Computed values

compound & method & remark & energy change on moving the defect from bulk RuAl to the boundary (negative if energetically favourable) [eV] \\
\hline
diffusion of the interstitial B along the Σ7 (321)[-111] symmetric tilt grain boundary in CsCl-type RuAl & r2SCAN & not checked against measurements & -1.47 \\